Relaxed structures from a DFT study of Ga on Si's site at the perfect 60° dislocation in Si (Fd-3m)

They can include metastable forms and reference structures, such as a clean host or a free molecule. Learned potentials proposed many of the starting structures, and made any amorphous part.

The defect in the dipole's cell (GaSi575, charge +1), relaxed in r2SCAN:
576
Lattice="18.2425 -18.9558 -1.0481 21.6862 18.9558 0.6063 0 0 15.3992" pbc="T T T"
Si 23.814 -0.402 -0.167
Si 25.959 0.423 -0.182
Si 17.624 -2.759 -0.064
Si 19.82 -16.2 0.004
Si 22.105 -15.402 0.018
Si 20.046 -6.722 0.048
Si 22.258 -5.927 0.048
Si 15.472 -3.596 0.002
Si 22.102 -3.559 -0.033
Si 24.312 -2.741 -0.012
Si 15.472 -15.435 0.055
Si 15.633 -13.084 0.129
Si 22.272 -13.033 0.068
Si 17.839 -12.252 0.083
Si 24.546 -12.269 0.109
Si 17.888 -9.891 0.103
Si 24.593 -9.874 0.107
Si 20.099 -9.087 0.078
Si 13.497 -6.835 0.141
Si 26.84 -6.647 0.122
Si 15.639 -5.95 0.081
Si 29.087 -3.294 0.14
Si 11.298 -3.175 0.138
Si 13.536 -9.154 0.169
Si 26.849 -9.072 0.167
Si 29.092 -5.749 0.187
Si 11.337 -9.889 0.339
Si 10.893 -0.927 0.327
Si 31.537 -2.627 0.351
Si 9.128 -6.142 0.477
Si 38.798 -0.425 0.507
Si 32.248 -0.324 0.463
Si 34.514 0.39 0.522
Si 6.914 -6.788 0.602
Si 9.145 -3.857 0.588
Si 34.938 2.729 0.717
Si 4.995 -2.744 0.753
Si 30.791 3.817 0.878
Si 33.019 6.761 0.872
Si 5.438 -0.409 0.965
Si 7.711 0.314 1.035
Si 1.146 0.411 0.968
Si 30.805 6.103 0.999
Si 8.4 2.624 1.131
Si 28.598 9.862 1.135
Si 29.071 0.847 1.191
Si 28.647 3.096 1.32
Si 10.842 3.294 1.34
Si 10.841 5.747 1.295
Si 26.445 6.803 1.325
Si 13.085 9.064 1.315
Si 26.4 9.124 1.302
Si 24.303 13.067 1.346
Si 17.676 5.913 1.435
Si 24.298 5.928 1.397
Si 13.093 6.638 1.36
Si 19.889 6.708 1.433
Si 19.836 9.073 1.401
Si 15.342 9.864 1.374
Si 22.048 9.876 1.375
Si 22.097 12.237 1.393
Si 15.388 12.258 1.371
Si 17.663 13.021 1.41
Si 24.463 15.42 1.418
Si 15.622 2.728 1.496
Si 22.315 2.745 1.547
Si 17.833 3.547 1.518
Si 24.472 3.574 1.475
Si 17.832 15.39 1.459
Si 20.118 16.188 1.471
Si 13.973 -0.453 1.672
Si 20.529 -0.413 1.732
Si 16.113 0.391 1.663
Si 22.706 0.4 1.743
Si 27.181 -0.298 1.782
Si 18.753 -15.4 1.939
Si 18.751 -3.567 1.878
Si 25.54 -3.501 1.946
Si 14.374 -2.804 1.92
Si 20.937 -2.76 1.869
Si 16.516 -16.238 1.962
Si 18.928 -13.04 1.998
Si 21.166 -12.238 1.993
Si 21.218 -9.87 2.004
Si 16.793 -9.098 2.032
Si 23.456 -9.081 2.021
Si 16.735 -6.744 2.008
Si 23.418 -6.701 1.985
Si 18.92 -5.928 1.964
Si 25.651 -5.885 2.024
Si 12.361 -3.907 2.044
Si 27.778 -2.61 2.008
Si 14.572 -12.264 2.06
Si 14.609 -9.927 2.091
Si 27.973 -9.919 2.111
Si 30.226 -6.616 2.135
Si 12.434 -6.189 2.117
Si 32.518 -5.879 2.245
Si 10.235 -9.165 2.3
Si 32.638 -3.493 2.281
Si 34.987 -2.762 2.345
Si 31.174 0.69 2.294
Si 10.229 -6.866 2.364
Si 35.514 -0.432 2.441
Si 5.867 -5.964 2.548
Si 8.128 -2.948 2.546
Si 37.778 0.378 2.453
Si 5.943 -3.638 2.649
Si 33.949 3.61 2.66
Si 10.847 -0.894 2.772
Si 31.748 2.921 2.755
Si 34.053 5.939 2.77
Si 2.193 -0.396 2.894
Si 4.48 0.407 2.932
Si 8.57 -0.666 2.955
Si 4.954 2.745 2.991
Si 29.714 6.82 2.968
Si 29.696 9.122 3.033
Si 7.299 3.468 3.057
Si 7.42 5.859 3.091
Si 27.548 6.036 3.239
Si 9.708 6.602 3.197
Si 11.961 9.906 3.221
Si 25.312 9.929 3.219
Si 12.149 2.628 3.321
Si 27.658 3.712 3.343
Si 14.284 5.88 3.306
Si 16.52 6.693 3.346
Si 23.193 6.724 3.319
Si 16.48 9.073 3.309
Si 23.137 9.08 3.293
Si 18.72 9.86 3.324
Si 18.772 12.229 3.333
Si 25.347 12.257 3.256
Si 21.013 13.029 3.327
Si 25.565 2.788 3.423
Si 14.396 3.497 3.385
Si 21.181 3.556 3.45
Si 21.007 5.915 3.365
Si 21.193 15.39 3.386
Si 23.436 16.222 3.368
Si 12.689 0.31 3.501
Si 18.994 2.749 3.465
Si 17.215 -0.421 3.631
Si 19.38 0.4 3.627
Si 23.912 -0.393 3.693
Si 26.079 0.476 3.695
Si 15.483 -3.6 3.847
Si 22.105 -3.554 3.816
Si 17.631 -2.764 3.792
Si 24.322 -2.74 3.84
Si 19.821 -16.197 3.855
Si 15.461 -15.435 3.893
Si 22.103 -15.394 3.867
Si 22.271 -13.028 3.917
Si 17.838 -12.253 3.93
Si 20.1 -9.085 3.926
Si 20.048 -6.719 3.894
Si 15.638 -5.956 3.937
Si 22.262 -5.922 3.896
Si 11.22 -2.995 3.851
Si 15.628 -13.08 3.968
Si 24.545 -12.264 3.956
Si 17.887 -9.892 3.951
Si 24.592 -9.872 3.955
Si 13.541 -9.185 4.048
Si 26.848 -9.073 4.016
Si 13.51 -6.874 4.045
Si 26.838 -6.649 3.971
Si 29.09 -5.761 4.033
Si 29.079 -3.313 3.983
Si 11.335 -9.909 4.194
Si 31.509 -2.643 4.192
Si 32.077 -0.31 4.222
Si 9.137 -6.095 4.314
Si 34.414 0.402 4.328
Si 6.924 -6.759 4.443
Si 9.137 -3.798 4.413
Si 38.814 -0.431 4.366
Si 5.02 -2.745 4.619
Si 34.921 2.729 4.554
Si 33.011 6.738 4.729
Si 1.138 0.416 4.815
Si 30.799 3.777 4.756
Si 5.54 -0.421 4.854
Si 30.797 6.074 4.86
Si 7.882 0.293 4.972
Si 8.434 2.63 4.991
Si 28.6 9.888 4.979
Si 10.847 5.752 5.15
Si 26.427 6.855 5.124
Si 26.393 9.166 5.126
Si 10.857 3.302 5.199
Si 24.296 5.94 5.242
Si 13.098 6.64 5.211
Si 13.087 9.064 5.165
Si 15.344 9.861 5.226
Si 22.049 9.877 5.224
Si 22.099 12.239 5.244
Si 15.392 12.253 5.224
Si 24.309 13.065 5.203
Si 15.61 2.728 5.343
Si 28.715 2.969 5.311
Si 24.456 3.585 5.331
Si 17.672 5.91 5.285
Si 19.886 6.706 5.285
Si 19.835 9.073 5.251
Si 17.666 13.015 5.261
Si 17.837 15.382 5.31
Si 24.478 15.42 5.279
Si 20.12 16.183 5.32
Si 22.304 2.752 5.39
Si 17.828 3.542 5.368
Si 13.838 -0.499 5.495
Si 16.005 0.379 5.498
Si 20.542 -0.413 5.562
Si 22.707 0.407 5.558
Si 18.756 -3.569 5.731
Si 20.941 -2.76 5.719
Si 27.242 -0.323 5.685
Si 16.505 -16.235 5.806
Si 18.747 -15.403 5.788
Si 18.924 -13.042 5.848
Si 21.164 -12.241 5.844
Si 23.415 -6.703 5.835
Si 18.929 -5.929 5.815
Si 12.288 -3.738 5.806
Si 25.539 -3.507 5.798
Si 14.375 -2.807 5.758
Si 14.59 -12.277 5.916
Si 21.216 -9.871 5.854
Si 16.799 -9.096 5.882
Si 23.455 -9.084 5.872
Si 16.744 -6.741 5.858
Si 12.386 -6.062 5.933
Si 25.651 -5.89 5.876
Si 27.788 -2.64 5.863
Si 14.627 -9.951 5.951
Si 27.974 -9.914 5.961
Si 30.228 -6.612 5.986
Si 10.239 -9.146 6.14
Si 32.518 -5.872 6.091
Si 32.64 -3.482 6.125
Si 10.22 -6.844 6.203
Si 34.987 -2.758 6.187
Si 35.47 -0.421 6.25
Si 31.37 0.646 6.231
Si 37.755 0.382 6.283
Si 5.883 -5.958 6.403
Si 8.19 -2.947 6.42
Si 29.091 0.877 6.412
Si 5.987 -3.628 6.512
Si 33.993 3.62 6.522
Si 31.806 2.931 6.628
Si 34.07 5.945 6.626
Si 2.179 -0.395 6.725
Si 4.444 0.418 6.742
Si 4.953 2.75 6.833
Si 29.707 6.846 6.809
Si 8.771 -0.722 6.913
Si 7.3 3.483 6.898
Si 7.419 5.869 6.936
Si 29.7 9.145 6.874
Si 9.708 6.609 7.045
Si 27.579 3.887 7.118
Si 27.5 6.17 7.053
Si 23.141 9.084 7.144
Si 11.963 9.909 7.071
Si 25.323 9.917 7.079
Si 25.362 12.252 7.111
Si 12.151 2.598 7.18
Si 14.393 3.488 7.238
Si 14.281 5.873 7.159
Si 21.012 5.916 7.215
Si 16.517 6.688 7.197
Si 23.198 6.73 7.169
Si 16.479 9.068 7.159
Si 18.718 9.856 7.175
Si 18.771 12.225 7.185
Si 21.011 13.025 7.178
Si 21.187 15.386 7.236
Si 23.424 16.223 7.211
Si 18.995 2.749 7.314
Si 25.562 2.789 7.261
Si 21.183 3.555 7.303
Si 17.212 -0.416 7.445
Si 12.752 0.284 7.424
Si 23.819 -0.402 7.522
Si 19.388 0.4 7.455
Si 25.961 0.439 7.514
Si 17.623 -2.758 7.635
Si 19.823 -16.201 7.704
Si 22.108 -15.401 7.717
Si 20.047 -6.721 7.747
Si 22.259 -5.924 7.747
Si 15.472 -3.595 7.701
Si 22.103 -3.558 7.665
Si 24.314 -2.739 7.687
Si 15.476 -15.435 7.755
Si 15.634 -13.083 7.829
Si 22.274 -13.032 7.768
Si 17.84 -12.251 7.782
Si 24.548 -12.268 7.809
Si 17.889 -9.891 7.802
Si 24.594 -9.873 7.807
Si 20.1 -9.085 7.778
Si 13.497 -6.833 7.84
Si 26.842 -6.646 7.823
Si 15.64 -5.948 7.78
Si 29.094 -3.303 7.844
Si 11.299 -3.174 7.838
Si 13.538 -9.151 7.868
Si 26.85 -9.072 7.867
Si 29.096 -5.756 7.887
Si 11.339 -9.883 8.039
Si 10.892 -0.926 8.028
Si 31.54 -2.635 8.052
Si 9.129 -6.139 8.176
Si 38.807 -0.426 8.205
Si 32.228 -0.325 8.155
Si 34.506 0.393 8.214
Si 6.914 -6.784 8.302
Si 9.145 -3.855 8.288
Si 34.943 2.729 8.419
Si 4.996 -2.745 8.454
Si 30.792 3.839 8.583
Si 33.022 6.767 8.571
Si 5.439 -0.409 8.665
Si 7.712 0.314 8.735
Si 1.153 0.41 8.666
Si 30.807 6.123 8.698
Si 8.401 2.623 8.831
Si 28.598 9.867 8.835
Si 29.046 0.914 8.864
Si 28.635 3.165 9.03
Si 10.842 3.294 9.04
Si 10.841 5.747 8.995
Si 26.432 6.831 9.021
Si 13.086 9.063 9.015
Si 26.394 9.145 8.999
Si 24.304 13.067 9.047
Si 17.676 5.914 9.134
Si 24.293 5.936 9.096
Si 13.094 6.637 9.06
Si 19.889 6.709 9.133
Si 19.836 9.073 9.101
Si 15.343 9.862 9.074
Si 22.048 9.877 9.075
Si 22.097 12.237 9.094
Si 15.39 12.257 9.072
Si 17.665 13.019 9.11
Si 24.464 15.419 9.119
Si 15.622 2.729 9.196
Si 22.31 2.748 9.245
Si 17.832 3.548 9.217
Si 24.465 3.582 9.18
Si 17.835 15.388 9.16
Si 20.121 16.186 9.171
Si 13.973 -0.452 9.372
Si 20.527 -0.412 9.424
Si 16.112 0.392 9.363
Si 22.703 0.403 9.433
Si 27.18 -0.291 9.464
Si 18.755 -15.4 9.638
Si 18.751 -3.565 9.576
Si 25.543 -3.495 9.645
Si 14.374 -2.802 9.62
Si 20.938 -2.759 9.567
Si 16.519 -16.239 9.661
Si 18.929 -13.039 9.697
Si 21.167 -12.237 9.692
Si 21.219 -9.868 9.703
Si 16.794 -9.097 9.731
Si 23.457 -9.078 9.721
Si 16.736 -6.742 9.707
Si 23.42 -6.698 9.684
Si 18.921 -5.927 9.663
Si 25.654 -5.881 9.724
Si 12.361 -3.905 9.744
Si 27.786 -2.604 9.704
Si 14.574 -12.262 9.76
Si 14.61 -9.925 9.79
Si 27.973 -9.919 9.811
Si 30.227 -6.617 9.838
Si 12.435 -6.187 9.817
Si 32.518 -5.879 9.944
Si 10.237 -9.161 10
Si 32.639 -3.492 9.986
Si 34.989 -2.762 10.043
Si 31.171 0.706 9.98
Si 10.23 -6.862 10.063
Si 35.517 -0.432 10.13
Si 37.781 0.378 10.144
Si 5.867 -5.965 10.249
Si 8.128 -2.948 10.246
Si 5.943 -3.638 10.35
Si 33.953 3.613 10.358
Si 10.847 -0.894 10.473
Si 31.749 2.935 10.456
Si 34.054 5.942 10.47
Si 2.195 -0.397 10.595
Si 4.481 0.406 10.633
Si 8.569 -0.666 10.656
Si 4.954 2.744 10.691
Si 29.717 6.828 10.672
Si 29.698 9.129 10.733
Si 7.3 3.468 10.757
Si 7.42 5.859 10.791
Si 27.538 6.07 10.926
Si 9.708 6.602 10.896
Si 11.962 9.906 10.921
Si 25.31 9.93 10.926
Si 12.149 2.628 11.021
Si 14.285 5.88 11.007
Si 16.52 6.692 11.046
Si 23.193 6.725 11.021
Si 16.481 9.072 11.009
Si 23.136 9.081 10.995
Si 18.72 9.859 11.025
Si 18.773 12.228 11.034
Si 25.347 12.258 10.959
Si 21.014 13.028 11.028
Si 25.566 2.795 11.122
Si 14.396 3.497 11.085
Si 27.649 3.758 11.052
Si 21.007 5.916 11.066
Si 21.193 15.39 11.087
Si 23.437 16.22 11.069
Si 12.689 0.31 11.201
Si 18.994 2.749 11.165
Si 21.181 3.556 11.152
Si 17.218 -0.419 11.33
Si 19.384 0.401 11.325
Si 23.906 -0.389 11.375
Si 26.072 0.479 11.386
Si 15.484 -3.598 11.546
Si 22.106 -3.552 11.513
Si 17.633 -2.763 11.491
Si 24.323 -2.737 11.54
Si 19.82 -16.197 11.555
Si 15.461 -15.434 11.59
Si 22.102 -15.395 11.566
Si 22.271 -13.028 11.617
Si 17.838 -12.253 11.629
Si 17.888 -9.891 11.65
Si 20.1 -9.085 11.626
Si 20.048 -6.718 11.593
Si 15.64 -5.953 11.636
Si 22.262 -5.922 11.595
Si 11.22 -2.994 11.552
Si 15.628 -13.08 11.667
Si 24.544 -12.265 11.656
Si 24.592 -9.872 11.655
Si 13.544 -9.181 11.747
Si 26.848 -9.073 11.715
Si 13.512 -6.871 11.745
Si 26.837 -6.648 11.672
Si 29.088 -5.756 11.733
Si 29.076 -3.306 11.689
Si 11.338 -9.906 11.894
Si 31.507 -2.633 11.891
Si 32.086 -0.303 11.92
Si 9.138 -6.096 12.015
Si 34.419 0.403 12.013
Si 6.924 -6.76 12.145
Si 9.137 -3.798 12.113
Si 38.809 -0.43 12.063
Si 5.019 -2.746 12.32
Si 34.921 2.73 12.253
Si 33.014 6.744 12.428
Si 1.135 0.416 12.513
Si 30.793 3.777 12.454
Si 5.539 -0.421 12.556
Si 30.803 6.07 12.557
Si 7.881 0.293 12.673
Si 8.434 2.629 12.691
Si 28.601 9.887 12.682
Si 10.847 5.752 12.85
Si 26.431 6.849 12.836
Si 26.395 9.161 12.831
Si 10.857 3.302 12.899
Si 24.298 5.937 12.943
Si 13.097 6.64 12.911
Si 13.087 9.065 12.866
Si 15.344 9.862 12.926
Si 22.049 9.876 12.927
Si 22.099 12.238 12.946
Si 15.391 12.255 12.925
Si 24.309 13.063 12.907
Si 15.611 2.728 13.043
Si 28.709 2.94 12.95
Si 24.461 3.582 13.036
Si 17.672 5.91 12.986
Si 19.887 6.705 12.986
Si 19.836 9.072 12.952
Si 17.665 13.017 12.961
Si 17.836 15.383 13.011
Si 24.478 15.419 12.981
Si 20.119 16.184 13.02
Si 22.307 2.751 13.09
Si 17.829 3.541 13.068
Si 13.841 -0.499 13.195
Si 16.009 0.379 13.198
Si 20.548 -0.41 13.26
Si 22.716 0.406 13.258
Si 18.758 -3.567 13.43
Si 20.944 -2.759 13.418
Si 27.182 -0.34 13.366
Si 16.501 -16.235 13.505
Si 18.744 -15.404 13.487
Si 18.922 -13.043 13.548
Si 21.162 -12.243 13.544
Si 23.409 -6.71 13.535
Si 18.93 -5.927 13.514
Si 12.288 -3.739 13.506
Si 25.53 -3.52 13.498
Si 14.376 -2.808 13.458
Si 14.593 -12.272 13.615
Si 21.213 -9.874 13.553
Si 16.801 -9.093 13.582
Si 23.451 -9.089 13.571
Si 16.745 -6.738 13.558
Si 12.386 -6.064 13.633
Si 25.642 -5.899 13.576
Si 27.766 -2.641 13.558
Si 14.63 -9.948 13.651
Si 27.974 -9.913 13.66
Si 30.225 -6.608 13.686
Si 10.238 -9.149 13.84
Si 32.515 -5.867 13.789
Si 32.635 -3.476 13.825
Si 10.22 -6.847 13.903
Si 34.983 -2.755 13.886
Si 35.464 -0.419 13.946
Si 31.417 0.646 13.938
Si 37.749 0.381 13.98
Si 5.884 -5.959 14.104
Si 8.19 -2.948 14.12
Ga 29.106 0.79 14.075
Si 5.987 -3.629 14.213
Si 33.992 3.63 14.218
Si 31.813 2.925 14.319
Si 34.074 5.951 14.325
Si 2.173 -0.393 14.425
Si 4.441 0.418 14.442
Si 4.952 2.75 14.533
Si 29.709 6.834 14.509
Si 8.771 -0.723 14.613
Si 7.299 3.483 14.597
Si 7.418 5.87 14.636
Si 29.7 9.135 14.574
Si 9.708 6.609 14.745
Si 27.61 3.84 14.794
Si 27.51 6.131 14.755
Si 23.142 9.081 14.845
Si 11.962 9.912 14.77
Si 25.327 9.909 14.784
Si 25.364 12.247 14.814
Si 12.152 2.597 14.88
Si 14.393 3.487 14.938
Si 14.282 5.872 14.859
Si 21.014 5.914 14.916
Si 16.516 6.688 14.897
Si 23.202 6.726 14.871
Si 16.478 9.068 14.859
Si 18.717 9.857 14.875
Si 18.77 12.226 14.884
Si 21.009 13.026 14.878
Si 21.185 15.387 14.936
Si 23.422 16.224 14.911
Si 18.997 2.748 15.014
Si 25.574 2.775 14.959
Si 21.186 3.552 15.004
Si 17.216 -0.416 15.145
Si 12.752 0.284 15.123
Si 19.395 0.399 15.156
